compound; symmetry; system; functional; remark; result
ordered In₀.₇₅Al₀.₂₅P₀.₇₅As₀.₂₅; Cm, No. 8; with the lattice vectors of In₃AlP₃Sb; DFT-HSE06; -; computed electronic band gap 1.19 eV
ZrTaC₂; R-3m, No. 166; -; DFT-PBEsol; -; mean atomic volume 11.7 Å³ per atom
W; Pm-3n; +0.5% uniaxial strain along [110]; GFN1-xTB (tight binding); without LO-TO splitting; maximum zone-center phonon frequency (no LO-TO splitting) 376 cm^-1
Zr3SeTe5; P3m1; +0.8% biaxial strain in the (0001) plane; rVV10; without LO-TO splitting; maximum zone-center phonon frequency (no LO-TO splitting) 214 cm^-1
NbRh₂Al₃; P4/mmm, No. 123; -2% (001) biaxial strain; DFT-HSE06; -; lowest optical phonon frequency at Γ (imaginary shown as negative) 119.8 cm^-1
LiAlSe2; I-42d; -; DFT-PBEsol; without LO-TO splitting; maximum zone-center phonon frequency (no LO-TO splitting) 375 cm^-1
Ni6Ge2Si; P-62m; -1% biaxial strain in the (0001) plane; DFT-PBEsol; -; computed electronic band gap 0.00 eV
LaTaO4; Cmc21; -; HSE06+BSE; doubtful; "binding energy of the first direct exciton 0.437 eV; n_BSE(589 nm) 2.235"